| Formula | Symmetry | Functional | Remark | Formation energy [eV/atom] |
|---|---|---|---|---|
| monoclinic Ir3NiGe2Si2 | No. 6 | DFT-r2SCAN | doubtful: it includes the strain energy of another functional's geometry | -0.52 |